Computed values

cubic Sr₂LaFeO₆ (space group #225); B1WC (remark: not the ground state); theoretical E_gap 1.99 eV
Sc2FeS4 (space group I41/amd); OFR2; density of states within about 0.4 eV of the Fermi energy 0.340 states/eV per atom; spin polarization near the Fermi level -95.39 %; largest atomic spin magnetic moment 3.262 μ_B
tetragonal Ti₄VN₄ (space group #87), (0 0 1) slab, film 6.3 angstroms in thickness; r²SCAN; magnetic moment 0.13 μ_B/atom
ordered Hg₀.₅Zn₀.₅S, slab model of the (100) surface, ~10 Å thick, indexed on the ordered crystal's axes; PBEsol+D3; VBM depth below vacuum 5.83 eV
monoclinic Ga₃TeSeS (space group #8), two-dimensional (2D) nanosheet, 1 monolayer; MS1; theoretical smallest valence-to-conduction band gap at the same k-point 1.736 eV
orthorhombic IrGe₄ (space group #68), (0 0 1) slab, film 5.7 angstroms in thickness; HSEsol; density of states within about 0.2 eV of the Fermi energy 0.349 states/eV per atom
rhombohedral zinc germanium nitride (ZnGeN₂) (space group #160); HSE; theoretical E_gap 0.53 eV [experiment: ZnGeN2 (orthorhombic, Pna21): band gap = 3.3 eV (direct)]
tetragonal ordered Hf₀.₂₅Zr₀.₇₅IrSb (space group #111); PET-OMat-S (machine-learned potential); C44 62.74 GPa; maximum zone-centre vibrational frequency of the computational cell 227.5 cm⁻¹; energy of mixing ΔE_mix (reference states: HfIrSb and ZrIrSb, both in space group P-42m) -9.624 meV/atom; isotropic Poisson ratio (VRH) 0.300; longitudinal acoustic velocity (polycrystalline average) 4.532 km/s; vt (polycrystal) 2.420 km/s
tetragonal CoPdNi₂ (space group #123), (1 1 0) slab, film 3.6 angstroms in thickness; HSE (remark: doubtful: the run may have ended in a false, metastable or unconverged electronic or spin state); E_vac − EF 4.51 eV
tetragonal LaPtRhGe₂ (space group #129); BEEF-vdW (remark: doubtful: it includes the strain energy of another functional's geometry); E_form -0.91 eV/atom
In2Ga2TeSe2S (space group Pm); HSE06+D3(BJ); theoretical E_gap 1.26 eV
trigonal Nb₂W₄Mo₃ (space group #164), (0001) slab, film 8.2 angstroms in thickness; r²SCAN; density of states within about 0.2 eV of the Fermi energy 0.812 states/eV per atom
rock salt strontium polonide, (0 0 1) slab, film 13.5 angstroms in thickness; LDA; conduction band minimum below the vacuum level 3.27 eV
tetragonal Co₄Pt (space group #87); PBEsol+DMFT; max. long-lived d moment (PM state) 0.841 μ_B; max. instantaneous d moment 1.649 μ_B; m*/m_band 2.300
monoclinic ordered Mn₂Ga₀.₅Al₂.₅ (space group #12); GGA-PBEsol; compression modulus 117 GPa
tetragonal ZrVF₆ (space group #139); GGA-PBEsol; largest atomic spin magnetic moment 2.535 μ_B